Calculated properties

[transition-state theory on HSE06-D3(BJ)//r2SCAN+rVV10] amorphous Al2O3 with 7.2 OH per nm², bis(ethylcyclopentadienyl)ruthenium adsorbed on a full inhibitor layer of butylphosphonic acid (bound by BuPO3H2 + OH* → PC4H10O3* + H2O; 5.4 per nm²), 1.11 nm² cell, gas at 10 Pa (remark: not checked against measurements; one patch of a glass that a learned potential made; the reference layer relaxed to a lower form; the slab has a lower form; with estimated vibrations): log10 of the equilibrium fractional coverage by the intact molecule, ignoring reactions (250 °C) = -8.1
[transition-state theory on optB88-vdW//r2SCAN+rVV10] Ru(0001) (clean surface), bis(cyclopentadienyl)ruthenium adsorbed on a full inhibitor layer of acetylacetone (enol) (bound by Hacac → C5H7O2* + ½ H2; 2.5 per nm²), 1.57 nm² cell, gas at 10 Pa (remark: not checked against measurements; with estimated vibrations): log10 of the equilibrium fractional coverage by the intact molecule, ignoring reactions (250 °C) = -4.1
[transition-state theory on optB88-vdW//r2SCAN+rVV10] amorphous SiO2 functionalized with 4.1 Si-CH3 groups per square nanometer, MoOCl4 adsorbed, 1.45 nm² cell, gas at 10 Pa (remark: not checked against measurements; one patch of a glass that a learned potential made; the slab may have a lower form): log10 of the equilibrium fractional coverage by the intact molecule, ignoring reactions (250 °C) = -5.8
[transition-state theory on HSE06-D3(BJ)//r2SCAN+rVV10] Cu2O(100) with 5.6 bridging OH per nm² (a model of copper's native oxide), butanethiol adsorbed, 1.43 nm² cell, gas at 10 Pa (remark: not checked against measurements): log10 of the equilibrium fractional coverage by the intact molecule, ignoring reactions (250 °C) = -5.6
[transition-state theory on optB88-vdW//r2SCAN+rVV10] clean TiN(100) surface, bis(ethylcyclopentadienyl)ruthenium adsorbed on a full inhibitor layer of trimethoxy(propyl)silane (bound by Si(nPr)(OMe)3 → SiC5H13O2* + CH3O*; 1.7 per nm²), less one molecule per cell,, 1.78 nm² cell, gas at 10 Pa (remark: not checked against measurements; its electronic state is in doubt; with estimated vibrations): log10 of the equilibrium fractional coverage by the intact molecule, ignoring reactions (250 °C) = -4.0
[transition-state theory on r2SCAN+rVV10] hydroxylated m-ZrO2(-111) with 4.5 × 10¹⁴ bridging OH/cm², tricarbonyl(trimethylenemethane)ruthenium adsorbed on a full inhibitor layer of acetic acid (bound by AcOH + OH* → C2H3O2* + H2O; 4.5 per nm²), 1.33 nm² cell, gas at 10 Pa (remark: not checked against measurements; with estimated vibrations): log10 of the equilibrium fractional coverage by the intact molecule, ignoring reactions (250 °C) = -6.8
[transition-state theory on HSE06-D3(BJ)//r2SCAN+rVV10] amorphous Si3N4 with surface densities of 4.3 NH2 and 4.3 NH per nm², tetrakis(dimethylamido)hafnium adsorbed on a full inhibitor layer of methanesulfonic acid (bound by MeSO3H + NH2* → CH3SO3* + NH3; 3.4 per nm²), less one molecule per cell,, 1.16 nm² cell, gas at 10 Pa (remark: not checked against measurements; one patch of a glass that a learned potential made; the slab has a lower form; with estimated vibrations): log10 of the equilibrium fractional coverage by the intact molecule, ignoring reactions (250 °C) = -11.4
[transition-state theory on rev-vdW-DF2//r2SCAN+rVV10] Mo(110) (clean surface), Mo(CO)6 adsorbed on a full inhibitor layer of benzotriazole (bound by benzotriazole → C6H5N3*; 2.0 per nm²), 1.54 nm² cell, gas at 10 Pa (remark: not checked against measurements; with estimated vibrations): log10 of the equilibrium fractional coverage by the intact molecule, ignoring reactions (250 °C) = -8.5
[transition-state theory on optB88-vdW//r2SCAN+rVV10] amorphous TiO2 with 4.1 OH per nm², TiCl4 adsorbed on a full inhibitor layer of acetic acid (bound by AcOH + OH* → C2H3O2* + H2O; 4.1 per nm²), less one molecule per cell,, 1.46 nm² cell, gas at 10 Pa (remark: not checked against measurements; one patch of a glass that a learned potential made; with estimated vibrations): log10 of the equilibrium fractional coverage by the intact molecule, ignoring reactions (250 °C) = -5.4
[transition-state theory on r2SCAN+rVV10] a-HfO2 with a surface OH coverage of 6.7 per nm², tetrakis(tert-butoxo)hafnium adsorbed on a full inhibitor layer of acetylacetone (enol) (bound by Hacac + OH* → C5H7O2* + H2O; 3.3 per nm²), less one molecule per cell,, 1.19 nm² cell, gas at 10 Pa (remark: not checked against measurements; crowded by its periodic images; one patch of a glass that a learned potential made; with estimated vibrations): log10 of the equilibrium fractional coverage by the intact molecule, ignoring reactions (250 °C) = -9.0
[transition-state theory on optB88-vdW//r2SCAN+rVV10] W(110) (clean surface), Mo(CO)6 adsorbed on a full inhibitor layer of isopropanol (bound by iPrOH → C3H7O* + ½ H2; 4.0 per nm²), 1.48 nm² cell, gas at 10 Pa (remark: not checked against measurements; it binds more strongly between the inhibitors; with estimated vibrations): log10 of the equilibrium fractional coverage by the intact molecule, ignoring reactions (250 °C) = -7.7
[transition-state theory on r2SCAN+rVV10] Cu(111) (clean surface), tetrakis(tert-butoxo)hafnium adsorbed on a full inhibitor layer of aniline (bound by aniline → C6H6N* + ½ H2; 5.4 per nm²), 1.48 nm² cell, gas at 10 Pa (remark: not checked against measurements; with estimated vibrations): log10 of the equilibrium fractional coverage by the intact molecule, ignoring reactions (250 °C) = -10.9
[transition-state theory on r2SCAN+rVV10] Co(0001) (clean surface), MoO2Cl2 adsorbed on a full inhibitor layer of ethanol (bound by EtOH → C2H5O* + ½ H2; 5.4 per nm²), less one molecule per cell,, 1.47 nm² cell, gas at 10 Pa (remark: not checked against measurements; the reference layer relaxed to a lower form; with estimated vibrations): log10 of the equilibrium fractional coverage by the intact molecule, ignoring reactions (400 °C) = 0.0
[transition-state theory on r2SCAN+rVV10] bare Pt(111), HfCl4 adsorbed on a full inhibitor layer of trimethoxy(propyl)silane (bound by Si(nPr)(OMe)3 → SiC6H15O3* + ½ H2; 1.8 per nm²), less one molecule per cell,, 1.67 nm² cell, gas at 10 Pa (remark: not checked against measurements; with estimated vibrations): log10 of the equilibrium fractional coverage by the intact molecule, ignoring reactions (250 °C) = 0.0
[transition-state theory on HSE06-D3(BJ)//r2SCAN+rVV10] amorphous Ta2O5 with 4.7 OH per nm², tricarbonyl(2,3-dimethylbutadiene)ruthenium adsorbed, 1.27 nm² cell, gas at 10 Pa (remark: not checked against measurements; one patch of a glass that a learned potential made; the slab has a lower form): log10 of the equilibrium fractional coverage by the intact molecule, ignoring reactions (250 °C) = -2.3